DFT results

1. diamond-cubic Ge, Au at a substitutional site (Au(Ge)), at the measured lattice, charge -1, atom: Ge with 3 Ge at 2.41 to 2.47 Å and 1 Au at 2.45 Å, 2.5 Å from the defect: HSE06 ΔSCF on r²SCAN geometries (remark: such values missed their lab check; the ground state's spin is unsure; one k-point can split like atoms by about 0.3 eV) Ge 2p binding energy shift with respect to the pristine bulk -0.40 eV
2. pseudomorphic Si0.5Ge0.5 layer on the Si(001) substrate, Ge atom (bonded to 3 Si at 2.38 to 2.42 Å and 1 Ge at 2.43 Å; 3.8 Å from the defect's centre; 0.7 Å into the Si0.5Ge0.5 from the interface) at a Ge vacancy (charge -1; spin moment 1 μB; 3.5 Å into the Si0.5Ge0.5 from the interface) in a stack: PBEsol ΔSCF on HSE06 geometries (remark: atoms' shifts narrowly missed their lab check; one small model of the interface; the mean of any spin-split line) defect-induced shift in the Ge 2p binding energy of the same atom -0.30 eV
3. monoclinic O2Zr, Ge–Ge defect pair (Ge(Zr)–Ge(Zr)), charge -2, atom: Ge with 3 O at 1.93 to 2.03 Å, part of the defect: HSE06 ΔSCF on r²SCAN geometries (remark: such values missed their lab check) Ge 2p core-level shift with respect to Ge_Zr in the 0 charge state -2.16 eV
4. pseudomorphic Si0.75Ge0.25 layer on the Si(001) substrate, Ge atom (bonded to 4 Si at 2.39 to 2.40 Å; 3.8 Å from the defect's centre; 6.2 Å into the Si0.75Ge0.25 from the other interface) at a Ge vacancy (charge 0; 7.6 Å into the Si0.75Ge0.25 from the interface) in a stack: r²SCAN ΔSCF on HSE06 geometries (remark: atoms' shifts narrowly missed their lab check; one small model of the interface) Ge 2p binding energy shift referenced to the average in the interior of defect-free Si0.75Ge0.25 -0.11 eV
5. hexagonal La2O3 (#164), N–Ge defect pair (N(O)–Ge(La)), charge 0, on the O site with 4 La at 2.37 to 2.45 Å, atom: Ge with 1 N at 1.80 Å and 3 O at 1.81 to 1.87 Å, part of the defect: PBEsol ΔSCF on r²SCAN geometries (remark: such values missed their lab check) Ge 2p core-level shift with respect to Ge_La in the +1 charge state -0.70 eV
6. bixbyite O3Y2, vacancy–Ge defect pair (V(Y)–Ge(Y)), charge -2, on the Y site with 6 O at 2.28 Å and the Y site with 6 O at 2.25 to 2.33 Å, atom: Ge with 4 O at 1.76 to 1.82 Å, part of the defect: HSE06 ΔSCF on r²SCAN geometries (remark: such values missed their lab check) Ge 2p core-level shift with respect to Ge_Y in the +1 charge state -0.81 eV